crystal & space group & system & method & result \\
\hline
triclinic Ag5In2Sn2 & P-1 & (010) slab, film thickness 15.2 Å & PET-OMAD-S (machine-learned potential) & surface formation energy 0.64 J/m² \\
MnFe2Ga3 & Cmmm & Zn substituting for Fe, 1 in 12 & PBEsol+DMFT & maximum PM-phase persistent d-shell moment 2.871 Bohr magnetons; largest equal-time local magnetic moment of any d shell 3.181 Bohr magnetons \\